First-principles data

H3PO4 attack on a Si(OSiH3)2(OH)-OSiH3 cluster representing SiO2 with Si–O bond rupture in aqueous medium, extra explicit waters: 3, etchant: 1 M, mechanism: associative by ωB97M-V/C-PCM//B3LYP-D4 (remark: this method missed its lab check) → relative Gibbs energy of the pre-reactive complex (25 °C, separated reactants as zero) 25.7 kJ mol⁻¹, G_rel of the intermediate (adduct, 25 °C, separated reactants as reference) 73.9 kJ mol⁻¹, free energy of the second transition state (Si–O bond breaking) relative to the isolated reactants at 25 °C 75.4 kJ mol⁻¹, free energy of the product complex with respect to the isolated reactants at 25 °C 33.4 kJ mol⁻¹